First-principles data

When CsLi2Sb in R-3m is calculated with PBEsol, the CBM effective mass is 0.22 m₀.
We ran r2SCAN+SOC on barium hexafluoropalladate in Fm-3m (remark: doubtful) and found that its CBM effective mass is 1.33 m₀.
We ran TASK on zinc cyanamide in R-3m and found that its CBM effective mass is 0.68 m₀.
When Ca3AsBrCl2 in P4/mmm is calculated with PBEsol, the CBM effective mass is 0.37 m₀.
When Zn2AsI in I-42d is calculated with vdW-DF-C09, the CBM effective mass is 0.10 m₀.
We ran PBEsol on Li2GeSiS4 in Fmm2 (remark: doubtful) and found that its CBM effective mass is 0.66 m₀.
We ran r2SCAN+rVV10 on NiRe2O8 in P-3m1 (remark: doubtful) and found that its CBM effective mass is 4.51 m₀.
When MgB2GeO6 in R-3 is calculated with TASK, the CBM effective mass is 1.04 m₀.